| Compound | System | Theory | Remark | Result |
|---|---|---|---|---|
| CH2CCHCCH adsorbed on Al/Rh-terminated RhAl(110) | - | optB88-vdW//rev-vdW-DF2 | the same calculation in rev-vdW-DF2 missed its lab check on binding energies | ΔG of adsorption at 200 °C and a pressure of 10 Pa, harmonic adsorbate model -1.55 eV; ΔG of adsorption at 300 °C and a pressure of 10 Pa, harmonic adsorbate model -1.23 eV; ΔG of adsorption at 400 °C and a pressure of 10 Pa, harmonic adsorbate model -0.91 eV |
| splitting of a free SiH3F molecule into neutral SiH2F and H fragments | - | ωB97M-V//ωB97X-D3(BJ) | not checked against measurements | dissociation energy at 0 K 4.01 eV |
| CsCl-type IrAl(110) with a thin melt-quenched Ta overlayer | 26×10¹⁴ atoms/cm² in the layer, 2-sample average, 101 Å² lateral cell | r²SCAN + Boltzmann transport | this method missed its lab check on pure metals; a learned potential made the layer; so thin a layer can crystallize, which makes the result depend on the cell; a wider cell would probably scatter more | complement of the specularity parameter, 1 - p (0 for specular scattering) 0.417; thickness-normalized surface resistivity contribution, Δρ·t per surface, thick film, current-direction average 18.13 μΩ cm nm; excess resistivity × film thickness per surface, thick-film limit, for current flow along [001] 12.74 μΩ cm nm; excess resistivity × film thickness per surface, thick-film limit, for current flow along [1-10] 23.34 μΩ cm nm |
| Ge (Fd-3m) with C on 1.85% of the Ge sites (8.1×10²⁰ cm⁻³) | periodic array of neutral dopants, at the undoped r2SCAN lattice, no spin-orbit coupling, conduction band edge taken at L | LAK on r²SCAN geometries | not checked against measurements; the doped cell is a semimetal | ΔE of the lowest split CBM level (doped minus undoped) -0.260 eV; spectral weight carried by the lowest level arising from the conduction-band-edge splitting 68 %; change in energy on doping of the second-lowest level arising from the conduction band edge splitting 0.368 eV; spectral weight of the second-lowest level of the split conduction band edge 30 % |